DFT results

compound & symmetry & method & remark & result \\
\hline
Mn7Pt & P4/mmm & PBEsol+DMFT & not the ground state & largest persistent d-electron local moment in the paramagnet 2.004 μ_B; largest unscreened (instantaneous) d-shell local moment 2.741 μ_B; mass enhancement m*/m 2.822 \\
RuPdP & F$\bar{4}$3m & PBEsol & - & mean atomic volume 14.1 Å3/atom \\